Simulation summary

crystal & space group & system & theory & remark & relative energy vs. P222 ordering [meV/atom] \\
\hline
AgBr4CuZn & P1 & P1 ordering, 67% unlike pairs & r²SCANh & doubtful: it includes the strain energy of another functional's geometry & 14.06 \\